Calculated properties

1. PtNi3Ge2 (space group P4mm): GGA-PBEsol compression modulus 198 GPa
2. MoSi2C3 (space group P3m1): PET-OMat-S (machine-learned potential) compression modulus 206 GPa
3. CdHgZn4Te6 (space group P3m1): Stillinger-Weber (force field) compression modulus 49 GPa
4. In5N2PAs2 (space group Cm): PET-OMat-S (machine-learned potential) compression modulus 68 GPa
5. Zn7S6Se (space group R3m): PET-OMAD-S+D3(BJ) (machine-learned potential) compression modulus 79 GPa
6. PbB2Se2S2 (space group C2): GGA-PBEsol compression modulus 48 GPa
7. half-Heusler TaPtGa: GGA-PBEsol compression modulus 195 GPa
8. Hf2TiV3In2C2 (space group Fmmm): SevenNet-0 (machine-learned potential) compression modulus 185 GPa
9. ScAg2GaS4 (space group I-4): HSE12s compression modulus 60 GPa
10. MgSnPAs (space group R3m): MACE-MPA-0 (machine-learned potential) compression modulus 47 GPa
11. LaClBrI (space group R3m): PET-MAD-S 1.6+D3(BJ) (machine-learned potential) compression modulus 26 GPa
12. CsRbNiO2 (space group Cmcm): PET-OMat-S (machine-learned potential) compression modulus 23 GPa
13. Zn6Se5O (space group P31m): GGA-PBEsol compression modulus 73 GPa
14. La2PtNiN (space group P4/mmm): PET-OMat-S (machine-learned potential) compression modulus 105 GPa
15. HfTa4 (space group C2/m): r²SCAN compression modulus 174 GPa
16. Ca4ZnIn (space group P4/mmm): PET-MAD-S 1.6 (machine-learned potential) compression modulus 25 GPa
17. ordered Mg0.5Hg0.5S (space group R-3m): PET-OMAD-S+D3(BJ) (machine-learned potential) compression modulus 50 GPa
18. BaAs2 (space group C2/c): GGA-PBEsol compression modulus 47 GPa
19. RbAgTe (space group P-6m2): PET-OMAD-S (machine-learned potential) compression modulus 25 GPa
20. MgIrZn2 (space group I4/mmm): GGA-PBEsol compression modulus 138 GPa
21. Ni2Sn (space group P4/nmm): GGA-PBEsol compression modulus 155 GPa
22. ordered TaGe0.25Sn0.75 (space group Cmmm): GGA-PBEsol compression modulus 151 GPa
23. PbSn2ZnTe4 (space group C2/m): PET-MAD-S 1.6 (machine-learned potential) compression modulus 40 GPa
24. Na2AsInTe4 (space group P2/m): GGA-PBEsol compression modulus 34 GPa